DFT results

monoclinic ZrO<sub>2</sub> [#14], nitrogen at an interstitial site (N<sub>i</sub>), charge 0, spin 1/2, about C1 symmetry, nucleus: Zr with 7 O at 2.10 to 2.32 Å and 1 N at 2.20 Å, 2.2 Å from the atom with the most spin | DD-PBE0 on HSE06 geometries (remark: this charge is never the stable one; the isotropic part lacks core polarization) | axial ⁹¹Zr hyperfine coupling b (A∥ = a + 2b) -0.86 MHz